With RPBE ΔSCF on r2SCAN+rVV10 geometries, we obtain for a surface Cu atom (bonded to 9 Cu, and to Zr of the adsorbate; 0.3 Å below the adsorbate-free surface's top heavy atom) beside intact adsorbed ZrCl4 on clean Cu(111) (adsorption density 1.14 nm⁻²) (remark: its lab check passed, but had no case like this) an EB(Cu 2p3/2) (EF = 0, calibrated to one experimental line) of 933.33 eV and a Cu 2p3/2 binding energy shift relative to the substrate peak of 0.52 eV.